We ran rVV10 on monoclinic Ca3Tl3SeS2Cl3 (Cm) and found that its formation energy from the elements is -1.71 eV atom⁻¹.
We ran HSE06 on GaSiP (R3m) and found that its calculated Eg (direct) is 2.088 eV.
When orthorhombic K2Pd3Se4 (Fmmm) is calculated with r²SCAN, the lowest optical-branch frequency at the BZ center (negative for an imaginary mode) is 64.14 cm^-1.
We ran SevenNet-0 (machine-learned potential) on monoclinic La3CuO6 (P2/m) and found that its volume per atom is 15.1 Å³ per atom.
We ran r²SCAN on monoclinic SrCa2PbTe2Se2 (P2/m) and found that its average distance d_avg from Te to the 6 nearest atoms is 3.161 angstrom and its average distance d_avg from Se to the 6 nearest atoms is 3.161 angstrom.
We ran HSE06 on rhombohedral Pb3Ge2SeTe4 (R3m) and found that its calculated Eg (direct) is 0.812 eV and its hole effective mass (harmonic mean over directions) is 0.090 mₑ.
When cubic magnesium gallium selenide (MgGa2Se4) (Fd-3m) is calculated with AM05 (remark: without LO-TO splitting), the highest optical phonon frequency at Γ is 279 cm^-1.
We ran LC-ωPBE on tetragonal AgHg2BSe4 (I-4) ((001)-plane biaxial strain: +1.6%, cell clamped out of plane) and found that its calculated Eg (direct) is 4.907 eV.
When monoclinic KNaTeBr2Cl4 (C2) is calculated with PBEsol, the polycrystalline shear modulus in the Voigt-Reuss-Hill approximation is 3.51 GPa, the aggregate Young's modulus Y (VRH) is 9.51 GPa, the maximum phonon frequency at Γ (simulation cell) is 261.1 cm^-1, the excess enthalpy over a mechanical mixture of P312 KNaTeBr6 and P312 KNaTeCl6 is -0.716 meV/atom, the Poisson's ratio (Hill) is 0.353 and the aggregate compressional wave velocity VP is 2.357 km/s.
We ran PBEsol on tetragonal TaCu2Al (P4/mmm) (same cell size and shape as TaCo2Al) and found that its average electron speed at the Fermi level is 5.905 10⁵ m/s.
When orthorhombic Ti5Ga (Cmmm) is calculated with r²SCAN, the volume per atom is 16.6 Å³ per atom.
When Pb6SSe5 (C2/m) (+0.5% biaxial strain in the (100) plane) is calculated with r²SCAN (remark: without LO-TO splitting), the highest optical phonon frequency at Γ is 165 cm^-1.
When trigonal NbSn3S8 (P-3m1) (at 0.5 GPa) is calculated with rVV10, the electronic density of states near the Fermi level (within about 0.4 eV) is 0.322 states/eV per atom.
We ran HISS on Sc2SeO (R-3m) (remark: doubtful) and found that its calculated Eg (direct) is 0.408 eV.
We ran r²SCAN on TaAsO5 (P4/nmm) (-1.2% uniaxial strain along [110]) and found that its lowest optical-branch frequency at the BZ center (negative for an imaginary mode) is -85.05 cm^-1, its mean electronic dielectric constant ε∞ is 3.946 and its polarization-averaged long-wavelength refractive index is 1.986.
When trigonal Ga4Al2As5Sb (P3m1) is calculated with PBEsol (remark: without LO-TO splitting), the highest optical phonon frequency at Γ is 367 cm^-1.